[HSE06 on r²SCAN geometries] amorphous form of InGaZnO4, O atom (neighbours Ga at 1.84 Å (which has 4 O), Zn at 2.03 Å (4 O), Ga at 2.11 Å (6 O), Zn at 2.26 Å (5 O); 2.31 Å from the defect) at interstitial H (charge 0; as H on metal; nearest metals Zn at 1.8 Å, Ga at 2.5 Å, Ga at 2.6 Å, Ga at 2.8 Å and Zn at 2.9 Å) (remark: a learned potential made the glass; the structure isn't a minimum in HSE06; this form is never the stable one in HSE06): l = 0 component of the spin population in the atom's PAW augmentation sphere = 0.005 electrons, p-orbital spin population in the atom's PAW sphere = 0.111 electrons